{"compound": "rhombohedral cadmium cyanamide", "space_group": "R-3m, no. 166", "method": "GGA-PBEsol", "E_form [eV atom⁻¹]": 0.06}
{"compound": "cubic LiNbRuPb", "space_group": "F-43m, no. 216", "method": "DFT-LDA", "electron effective mass m* [mₑ]": 0.40}
{"compound": "tetragonal gadolinium vanadate", "space_group": "I41/amd, no. 141", "method": "GGA-PBEsol", "electron effective mass m* [mₑ]": 1.02}
{"compound": "MoSi2-type Au2Al", "space_group": "I4/mmm, no. 139", "method": "GGA-PBEsol", "c33 [GPa]": 220.4, "c44 [GPa]": 47.69, "VRH Poisson's ratio": 0.405, "polycrystalline P-wave velocity [km/s]": 3.682, "speed of sound (shear waves, polycrystal) [km/s]": 1.469, "Debye temperature (elastic) [K]": 196.0}